Calculated properties

DFT-r2SCAN predicts that La2PdIn (P4/mmm) has an In 5s orbital occupancy per atom of 1.2, a centre of gravity of the occupied In 5s states with respect to the Fermi energy of -5.26 eV, an In 5p orbital occupancy per atom of 2.0 and a centre of gravity of the occupied In 5p states with respect to the Fermi energy of -1.42 eV.

r2SCAN+rVV10 shifted to the HSE06 gap gives monoclinic AcCeK2Se4 (P2/m) a lowest photon energy with direct absorption coefficient α_dir ≥ 1 μm⁻¹ of 3.80 eV, a calculated absorption edge offset above E_g of 0.69 eV, a lowest photon energy with direct absorption coefficient α_dir ≥ 10 μm⁻¹ of 4.95 eV, a linear absorption coefficient (direct transitions, 589 nm) of 0.00 per μm and a theoretical maximum power conversion efficiency of a 0.5 μm thick solar cell from direct absorption of 1.0 %.

DFT-r2SCAN predicts that orthorhombic CSbSnY4 (Cmcm) has a ⟨V_Bader⟩(Y) of 17.2 Å³, a ⟨V_Bader⟩(Sn) of 47.8 Å³, a ⟨V_Bader⟩(C) of 18.2 Å³ and a ⟨V_Bader⟩(Sb) of 46.5 Å³.

DFT-r2SCAN predicts that tetragonal AlCa2Zn7 (P-4m2) has a plasma frequency of 6.46 eV, a root-mean-square Fermi velocity of 8.49 ×10⁵ m/s, an electrical resistivity times electron MFP of 10.4 ×10⁻¹⁶ Ω m², a lowest Drude plasma frequency of 5.61 eV, a plasma frequency along the direction where it is highest of 6.85 eV and a figure of merit ρλ along the optimal transport axis of 9.01 ×10⁻¹⁶ Ω m².